DFT results

compound  symmetry  case  method  remark  result  expt.
ordered Mo₀.₅W₀.₅O₃  P4/n  -  HSE  without LO-TO splitting  highest zone-center phonon 1090 cm-1  -
CdCu₆Si  P6̄m2  -  GGA-PBEsol  -  volume 12.4 Å³/atom  -
Ti2BTe  R-3m  -  GGA-PBEsol  -  lowest optical phonon at the zone centre (negative if imaginary) 144.2 cm⁻¹; resistivity from phonons at 300 K (in the basal plane) 26.48 μΩ cm; resistivity from phonons at 300 K (along c) 122.2 μΩ cm; electron-phonon coupling constant λ 0.476; electrons' mean free path at 300 K 3.869 nm  -
Mg₂YAs₂  P3̄m1  -  r²SCAN  -  elastic constant C33 117.3 GPa; elastic constant C44 55.81 GPa; Poisson's ratio (Hill average) 0.248; longitudinal speed of sound in a polycrystal 5.446 km/s; transverse speed of sound in a polycrystal 3.151 km/s; elastic Debye temperature 370.5 K  -
Sc2NaCuO4  R-3m  1 + 1 superlattice  HSE  -  computed band gap 1.75 eV  -
RhPdZnGa  P4mm  -  GGA-PBEsol  -  bulk modulus 187 GPa  -
MgVI₄  R3̄m  +3.6% uniaxial strain along [11-20], other dimensions held  HSE06+D3(BJ)  -  magnetic moment 0.50 μB/atom  -
wolframite-type GaTaO4  P2/c  -1% uniaxial strain along [100]  GGA-PBEsol  -  energy relative to the unstrained cell 0.629 meV/atom; uniaxial stress, positive in tension -1.862 GPa  -
CoGe₂  Cmce  +0.75% biaxial strain in the (001) plane  HSE  -  density of states within about 0.4 eV of the Fermi level 0.266 states/eV per atom; energy relative to the unstrained cell 1.407 meV/atom; mean in-plane stress, positive in tension 2.120 GPa  -
YRe₂Ga₂C  P4/mmm  -  HSE  -  formation energy -0.33 eV/atom  -
RbBaHgAs  F4̄3m  -  GGA-PBEsol  -  electron effective mass 0.16 m_e  -
Cu₅Si  Cmmm  -  LDA  -  density of states within about 0.2 eV of the Fermi level 0.307 states/eV per atom  -
lonsdaleite (C)  P6₃/mmc  -  HSEsol  -  computed smallest direct gap 6.281 eV  C (diamond, Fd-3m): smallest direct gap = 7.3 eV (298 K)
KLiGeCl₆  F4̄3m  -  r²SCAN  -  formation energy -1.42 eV/atom  -
ZnIn₂O₄  Imma  -  HSE  -  computed smallest direct gap 2.102 eV  -
V₂MoRe  F4̄3m  -  GGA-PBEsol  -  volume 13.9 Å³/atom  -
MnVCo₆Si₄  C2/m  -  SevenNet-0 (machine-learned potential)  doubtful: it relaxed to a cell whose proportions differ from the given one's by over 8%  lowest optical phonon at the zone centre (negative if imaginary) 39.84 cm⁻¹  -
Rb₂TiCl₄Br₂  I4/mmm  +2.4% biaxial strain in the (001) plane, other dimensions held  PET-OMat-S+D3(BJ) (machine-learned potential)  without LO-TO splitting  highest zone-center phonon 319 cm-1  -
YLa₂Ga₃  P4/mmm  -  LDA  -  formation energy -0.60 eV/atom  -
Ag₃Al  Imm2  -  HSE  -  volume 17.0 Å³/atom  -
MgB2SiO6  R-3  -  rSCAN  doubtful: it includes the strain energy of another functional's geometry  formation energy -2.84 eV/atom  -
Ba₃SrCo₂Pd₂N₂  Fmmm  -  r²SCAN  -  mean distance from Ba to its 2 nearest neighbours 2.852 Å  -
SnSe₂  Fd3̄m  -  r2SCAN+D3(BJ)  -  median energy of the optical transitions 4.777 eV; energy relative to the octahedral (1T) structure 5.63 meV/atom  -
W₂Ti₂S₇Se  P3m1  -  TM  -  density of states within about 0.4 eV of the Fermi level 0.262 states/eV per atom  -